Simulation summary

r²SCAN gives FrKMnF5 (space group Pmmm) (+5.4% shear strain between [001] and [100]) a total magnetic moment per atom of 0.0 μB per atom.